[r2SCAN] MoN (molybdenum mononitride) (No. 62), chlorine in an interstitial position (Clᵢ), minimum-energy configuration, Cl_N plus kicked-out N, Cl coordination 6 Mo + 7 N, off-lattice host N: smallest ħω of the three localized Cl modes in a rigid host lattice = 42 meV, energy quantum of the second-highest of the three localised chlorine vibrations with the host held fixed = 46 meV, highest Cl vibrational frequency ħω in the rigid-lattice approximation = 47 meV
[r2SCAN+rVV10] CO adsorbed on 4H-SiC(000-1), with one H on each top C atom, coverage 1.02 per nm², intact: closest nonbonded contact between adsorbate C and surface H = 2.79 Å, largest change in C-O bond length on adsorption = 0.000 Å
[RPBE//rev-vdW-DF2] the reaction Ti(N(CH3)2)2Cl2* → Ti(N(CH3)2)2Cl* + Cl* on Si-terminated C54-TiSi2(111) precovered with 8.8 Cl per nm², 1.36 nm² cell (remark: the barrier may be too high, as the path starts above the reactants' lowest state; the saddle has no imaginary mode on a rigid slab; the surface itself rearranges; counts from the reactant's rearranged layer; the top may be too high, as its layer is in a higher form than the reactant's; the search may have missed a lower arrangement of the layer; may include a further rebuilding of the surface; it binds differently on the clean surface): coverage-induced shift of the transition-state energy from its clean-surface value, both relative to the gas phase = 2.59 eV
[r2SCAN] amorphous indium gallium zinc oxide with an atomic ratio of In:Ga:Zn = 5:1:6, O atom (bonded to 1 In and 3 Zn; 3.67 Å from the defect) (the lower in coupling of 2 such) at interstitial H (charge +1; as a hydroxyl; nearest metals Zn at 2.2 Å, In at 2.5 Å, Zn at 2.5 Å, In at 2.5 Å and In at 2.6 Å) (remark: such values missed their lab check; a learned potential made the glass): electric quadrupole coupling constant C_Q of the O-17 nucleus = -2.10 MHz, quadrupolar asymmetry parameter η_Q = 0.57
[transition-state theory on r2SCAN+rVV10] single Cu adatom on Ta(110) with Mg in a quarter of its top layer (remark: not checked against measurements; the added element's arrangement is assumed; the prefactor is assumed, and may be tenfold off): exchange rate per path with a surface atom at 25 °C = 2.8e-05 s⁻¹, exchange rate per path with a surface atom at 100 °C = 0.072 s⁻¹, exchange rate per path with a surface atom at 250 °C = 560 s⁻¹, exchange rate per path with a surface atom at 400 °C = 81000 s⁻¹
[transition-state theory with Eckart tunneling on PBE0-D3(BJ)//ωB97X-D3(BJ)] gas-phase protolysis Ru(MeCp)2 + HCl → Ru(MeCp)Cl + MeCpH, MeCpH: 1-methylcyclopentadiene (remark: the same calculation in ωB97M-V missed its lab check on rates): log10 of the high-pressure-limit rate constant (cm³ molecule⁻¹ s⁻¹) at 100 °C = -32.4, log10 of the high-pressure-limit rate constant (cm³ molecule⁻¹ s⁻¹) at 200 °C = -27.7, log10 of the high-pressure-limit rate constant (cm³ molecule⁻¹ s⁻¹) at 300 °C = -25.1, log10 of the high-pressure-limit rate constant (cm³ molecule⁻¹ s⁻¹) at 400 °C = -23.2
[optB88-vdW//rev-vdW-DF2] reaction CH4* → CH3* + H* on Ru/Si-terminated CsCl-type RuSi(110) precovered with 8.2 CH3 per nm², 0.97 nm² surface supercell (remark: the same calculation in rev-vdW-DF2 missed its lab check on clean surfaces' barriers; the barrier may be too high, as the path starts above the reactants' lowest state; the surface itself rearranges; the layer rearranges into a higher form than its reference, and a lower one may exist): saddle-point energy with respect to the gaseous reactant = 1.84 eV, coverage-induced shift of the transition-state energy from its clean-surface value, both relative to the gas phase = 0.88 eV
[HSE06] ordered Ga₀.₂₅Al₀.₇₅P (No. 215), lead substitutional on aluminum (Pb_{Al}), alloy with ordered site occupancies (remark: spin-orbit coupling matters here, and is left out; a lower state may be missing; this method missed its lab check): (+/0) level relative to the valence band maximum = 1.88 eV, (+/0) level's depth below the conduction band minimum = 0.42 eV
[r2SCAN] non-crystalline In₂O₃, In atom (bonded to 5 O and 1 H; to 6 O without the defect; 1.96 Å from the defect) at an O vacancy with one H 3.3 Å away (charge -1; as H on metal; the missing O was bonded to 3 In; the metals nearest to the vacant site are In at 1.4 Å, In at 1.9 Å, In at 2.3 Å, In at 3.1 Å and In at 3.8 Å) (remark: not checked against measurements; a learned potential made the glass; metals trap two of the electrons, and in HSE06 such forms are almost never as stable as charge +1; without the cell's charged background, about 0.2 eV higher per unit of positive charge; with the core hole its sign may differ): In 1s binding energy shift without final-state effects, relative to the In average in the defect-free film = 0.29 eV, ΔE_B(In 1s, initial state) with respect to the same site in the defect-free cell = 0.27 eV
[LAK ΔSCF on r2SCAN geometries] a-InGaZnO₄ (low density, 4.75 g/cc), O atom (neighbours Ga at 1.88 Å (which has 4 O), In at 2.10 Å (5 O), In at 2.14 Å (5 O); 3.61 Å from the defect) at an O vacancy holding one H (charge -1; as H on metal; the missing O was bonded to 2 In, 1 Ga and 1 Zn; nearest metals In at 1.7 Å, Ga at 2.0 Å, In at 2.4 Å, Zn at 2.7 Å and Zn at 3.4 Å) (remark: not checked against measurements; a learned potential made the glass; it may ionize in a larger cell; metals trap two of the electrons, and in HSE06 such forms are almost never as stable as charge +1; without the cell's charged background, about 0.2 eV higher per unit of positive charge): O 1s XPS binding energy shift vs. the mean over O atoms in the defect-free film = -0.34 eV
[RPBE at r2SCAN's lattice] InP (indium phosphide), lithium substitutional on indium (Li_{In}), q = -2, point group T_d: mean Li–P distance over 4 neighbors of the defect Li atom in a 64-site cell with one k-point = 2.413 Å
[r2SCAN] amorphous In-Ga-Zn oxide (In:Ga:Zn = 10:1:1), 10 O atoms (those within 4 Å of the defect) at an O vacancy holding one H (charge +1; as H on metal; the missing O was bonded to 4 In; nearest metals In at 2.1 Å, In at 2.1 Å, In at 2.5 Å, In at 2.9 Å and Zn at 3.7 Å) (remark: not checked against measurements; a learned potential made the glass; without the cell's charged background, about 0.2 eV higher per unit of positive charge): mean O 1s binding energy shift in the initial-state approximation, relative to the same atoms without the defect = 0.15 eV
[ωB97M-V//ωB97X-D3(BJ)] the gas-phase ligand exchange Sn(CH3)4 + AlCl3 → Sn(CH3)3Cl + Al(CH3)Cl2 (remark: not checked against measurements; the saddle lies below the separated products): Δ‡H at 298 K (singlet PES, referenced to separated reactants) = 1.5 kJ mol⁻¹
[r2SCAN molecular dynamics] initially bare amorphous HfO₂ surface with O replaced by 2 F (10.0 per nm²), recoil ejection of HfF from the surface, Hf at z_top − 3.39 Å (z_top = highest atom), HfF kicked as one unit along the outward normal with its shared ligands, bonded to the surface via 3 Hf-O, 2 Hf-F and 1 F-Hf, A = 1.19 nm², T = 0 K, 18.36 eV recoil, single trajectory, fragment = kicked atoms + ligands that went with them − any that came off (remark: may be off, as the trajectory didn't conserve energy well; a learned potential made the glass): F_restore on the departing fragment, t = 129.86 fs = -1.03 eV/Å, F_restore on the departing fragment, t = 157.31 fs = 1.54 eV/Å, F_restore on the departing fragment, t = 187.69 fs = 0.22 eV/Å, F_restore on the departing fragment, t = 219.02 fs = 0.49 eV/Å, F_restore on the departing fragment, t = 255.69 fs = 0.17 eV/Å, F_restore on the departing fragment, t = 296.16 fs = -2.59 eV/Å
[r2SCAN+rVV10//rev-vdW-DF2] reaction AlH3(N(CH3)3)* → AlH2(N(CH3)3)* + H* on Al-terminated γ-TiAl(110) precovered with 6.6 I per nm², 1.37 nm² surface supercell (remark: the same calculation in rev-vdW-DF2 missed its lab check on clean surfaces' barriers; the layer rearranges into a higher form than its reference, and a lower one may exist; it may split as it lands; the surface itself rearranges; may include a further rebuilding of the surface; no saddle was found on the path; the slab's lower magnetic state isn't used): barrier along the proposed path, relative to the adsorbed reactant = 0.05 eV
[ωB97X-D3(BJ)] gaseous Pt(CO)2(PMe3)⁻, doublet, anion of: dicarbonyl(trimethylphosphine)platinum: r(Pt-C) (center to ligand) = 1.896 Å, Pt–P distance = 2.251 Å, bond angle ∠(C–Pt–C) = 136 °, smallest angle subtended at platinum by its carbon and phosphorus neighbours = 111 °, largest carbon–platinum–phosphorus bond angle = 113 °
[PBEsol on HSE06 geometries] beta-Ga2O3 (C2/m), Ag on Ga's site, charge -1, spin 1/2, on the Ga site with 6 O at a mean 2.00 Å, about C1 symmetry, nucleus: Ag with 6 O at 2.08 to 2.41 Å, part of the defect and with the most spin: spin density integrated over the atom's Voronoi cell = 0.475 electrons
[r2SCAN] amorphous indium gallium zinc oxide with an atomic ratio of In:Ga:Zn = 2:3:1, O atom (of a hydroxyl; neighbours Ga at 2.03 Å (which has 5 O), Ga at 2.05 Å (6 O), Ga at 2.28 Å (6 O); H at 0.978 Å; 0.98 Å from the defect) at interstitial H (charge +1; as a hydroxyl; nearest metals Ga at 2.4 Å, Ga at 2.5 Å, In at 2.7 Å, Ga at 2.9 Å and Ga at 3.0 Å) (remark: such values missed their lab check; a learned potential made the glass; the sign means little, as η is near 1): electric quadrupole coupling constant C_Q of the O-17 nucleus = -6.04 MHz, quadrupolar asymmetry parameter η_Q = 0.91
[r2SCAN+rVV10//rev-vdW-DF2] SiH₂Cl₂/Si-terminated Mo₃Si(110) with an Br precoverage of 7.4 nm⁻², 1.35 nm² surface supercell (remark: the same calculation in rev-vdW-DF2 missed its lab check on clean surfaces; an adsorbed state may be short-lived; it binds differently on the clean surface): E_ads − E_ads(clean surface), positive if weaker = 1.33 eV
[HSE06] GaN (gallium nitride), tin–vacancy complex (Sn_{Ga}–v_{N}), charge +1, spin 1/2, about C1 symmetry, nucleus: Ga with 4 N at 1.94 to 1.96 Å, 5.18 Å from the atom with the most spin: nuclear quadrupole coupling constant (NQCC) of gallium-69 = 7.91 MHz, electric field gradient asymmetry parameter = 0.69, spin density integrated over the atom's Voronoi cell = 0.008 electrons, s-orbital spin population in the atom's PAW sphere = 0.003 electrons, p contribution to the site's PAW-sphere spin magnetisation = 0.005 electrons, d contribution to the site's PAW-sphere spin magnetisation = 0.001 electrons
[HSE06//r2SCAN+rVV10] TiO₂-terminated tetragonal SrTiO₃(001), initially clean, with 0.8 HBr nm⁻² adsorbed, surface unit cell of 1.21 nm²: VBM of the upper half of the slab vs. vacuum = -7.13 eV, E_CBM − E_vac for the slab's top half = -4.01 eV
[r2SCAN] amorphous In-Zn oxide (In:Zn = 2:1), In atom (bonded to 5 O; 2.98 Å from the defect) at interstitial H (charge -1; as H on metal; nearest metals In at 1.8 Å, Zn at 2.2 Å, Zn at 2.5 Å, In at 2.7 Å and In at 3.0 Å) (remark: such values missed their lab check, which had only other elements; a learned potential made the glass; usually not the lowest form at this charge; includes a lasting rearrangement of the glass): C_Q(¹¹⁵In) = -164 MHz, quadrupolar asymmetry parameter η_Q = 0.75
[harmonic transition-state theory on r2SCAN+rVV10//rev-vdW-DF2] splitting of surface-bound Al(CH₃)₂Cl into surface-bound Al(CH₃)₂ and Cl on the Al/Co-terminated (110) face of CoAl already carrying 6.6 CO adsorbates per square nanometer, 0.91 nm² surface supercell (remark: the same calculation in rev-vdW-DF2 missed its lab check on clean surfaces' barriers; any barrier to entering the layer is left out; the slab's lower magnetic state isn't used; may be too fast, as any rise to the separated fragments isn't counted): log10 γ (reaction probability per gas-phase collision with the surface, no blocking by the layer, 300 °C) = -0.7
[LAK on r2SCAN geometries] amorphous In-Zn oxide (In:Zn = 1:1), O atom (bonded to 1 In and 3 Zn; 3.42 Å from the defect) at interstitial H (charge +1; as a hydroxyl; nearest metals In at 2.4 Å, Zn at 2.4 Å, In at 2.7 Å, Zn at 2.7 Å and In at 2.7 Å) (remark: such values missed their lab check; a learned potential made the glass; the sign means little, as η is near 1): electric quadrupole coupling constant C_Q of the O-17 nucleus = -2.45 MHz
[r2SCAN] RuO₂ (ruthenium dioxide) (No. 136), helium trapped by the ruthenium vacancy, He in 6-fold O coordination (remark: run without spin, though r2SCAN would give the crystal moments): smallest ħω of the three localized He modes in a rigid host lattice = 36 meV, energy quantum of the second-highest of the three localised helium vibrations with the host held fixed = 51 meV, highest He vibrational frequency ħω in the rigid-lattice approximation = 66 meV
[harmonic transition-state theory on r2SCAN+rVV10//rev-vdW-DF2] decomposition of surface-bound H₂O₂ to surface-bound OOH and hydrogen adatom on Pt(111) (remark: the same calculation in rev-vdW-DF2 missed its lab check on barriers): log10 of the forward rate constant in s⁻¹ at 200 °C = 7.7, log10 of the forward rate constant in s⁻¹ at 300 °C = 8.4, log10 of the forward rate constant in s⁻¹ at 400 °C = 8.9, common logarithm of the rate constant of the back reaction in s⁻¹ per site, at 300 °C and unit coverages = 8.3, log10 of the fraction of gas-phase collisions with the surface that lead to reaction at 300 °C = -1.6
[RPBE] hafnium at the Σ9 (221)[11̄0] symmetric tilt grain boundary in fcc copper, solute coverage of one atom per 0.77 nm² (remark: only its sign in r2SCAN was checked against measurements): ΔW_sep per solute atom (Rice-Wang), as-cleaved solute site, negative for embrittlement = 0.72 eV
[r2SCAN+rVV10] otherwise unpassivated InAs(110) surface, reaction AsH2C(CH3)3(g) + Cl* → AsHC(CH3)3* + HCl(g) (exchange with a surface group; the molecule's H atom bonds to the surface group's Cl atom, and the rest of the molecule stays on the surface) at a surface In atom, co-adsorbed H on an adjacent As, slab supercell with 1.57 nm² surface area per side: change in zero-point energy on adsorption, before reaction = 0.01 eV, change in the reaction energy on including ZPE, for separated reactants going to separated products = -0.06 eV
[PBEsol on r2SCAN geometries] interstitial Mo in amorphous Ge₂As₃Se₅, q = 0, mean over supercells (remark: not checked against measurements; a learned potential made the glass; charge or spin leaves the guest in some cells; an electronic state is unsure; the guest binds to a flaw of the glass in some cells; a lower path may be missing; a saddle is unconfirmed): overall barrier to travel 10 Å from the most stable position = 2.17 eV
[r2SCAN+rVV10] diamond(111) with 1 ML of H (one on each surface C atom), band of the C-H stretch of CH bonded to three C (5 modes per cell) at the reacting site before the step C-H* + Hf(NMe2)4 → C-Hf(NMe2)3* + HNMe2, 0.9 nm² supercell (remark: not checked against measurements): integrated IR absorption intensity per cell, polarised along the surface normal = 73 km/mol
[harmonic transition-state theory on rev-vdW-DF2] reaction MoCp(CO)2(NO)* → MoCp(CO)2* + NO* on Mo(110) precovered with 11.4 O per nm², 1.75 nm² surface supercell (remark: this method missed its lab check on clean surfaces' barriers; the layer rearranges into a higher form than its reference, and a lower one may exist; the layer has a lower arrangement that the search missed; may be too fast, as any rise to the separated fragments isn't counted): log10 of the forward rate constant in s⁻¹ at 200 °C = 3.9, log10 of the forward rate constant in s⁻¹ at 300 °C = 5.6, log10 of the forward rate constant in s⁻¹ at 400 °C = 6.8
[r2SCAN] amorphous In-Ga oxide (In:Ga = 1:1), O atom (neighbours Ga at 1.98 Å (which has 5 O), In at 2.03 Å (4 O), In at 2.16 Å (5 O); 2.78 Å from the defect) at an O vacancy (charge +2; the missing O was bonded to 1 In and 2 Ga; nearest metals In at 2.4 Å, Ga at 2.9 Å, In at 3.3 Å, Ga at 3.4 Å and Ga at 3.5 Å) (remark: such values missed their lab check; a learned potential made the glass; includes a lasting rearrangement of the glass): electric quadrupole coupling constant C_Q of the O-17 nucleus = 5.92 MHz, quadrupolar asymmetry parameter η_Q = 0.56